DFT results

- wurtzite-stannite MgCu$_{2}$SiS$_{4}$, point defect Ir$_\text{Mg}$, 1 in 4: DFT-HSE06 substitution energy 4.60 eV
- BaAl$_{3}$GaO$_{7}$ (space group P6$_{3}$, hexagonal): TPSS (remark: doubtful: it includes the strain energy of another functional's geometry) ΔE$_{mix}$ vs. P63/m BaGa$_{4}$O$_{7}$ and P63/m BaAl$_{4}$O$_{7}$ 12.21 meV atom⁻¹